Calculated properties

a-InGaZnO4, In atom (bonded to 6 O; 3.98 Å from the defect) at an O vacancy holding one H (charge -1; as H on metal; the missing O was bonded to 3 In and 1 Ga; nearest metals Ga at 1.5 Å, Zn at 1.9 Å, Ga at 2.2 Å, Zn at 3.2 Å and Ga at 3.3 Å) / r2SCAN (remark: not checked against measurements; a learned potential made the glass; metals trap two of the electrons, and in HSE06 such forms are almost never as stable as charge +1; without the cell's charged background, about 0.2 eV higher per unit of positive charge; with the core hole its sign may differ) / initial-state In 1s binding-energy shift (relative to its element's mean in the defect-free film): -0.26 eV / initial-state In 1s binding-energy shift (relative to the same atom without the defect): -0.26 eV